Calculated properties

r2SCAN+rVV10 predicts that ZrCl4 adsorbed on a full inhibitor layer of aniline (bound by aniline + OH* → C6H6N* + H2O; 4.2 per nm²) on non-crystalline HfO2 with 6.7 surface OH groups per square nanometer (1.19 nm² of surface per supercell) (remark: not checked against measurements; one patch of a glass that a learned potential made) has a molecular adsorption energy, E(surface + molecule) − E(surface) − E(molecule) of -0.65 eV.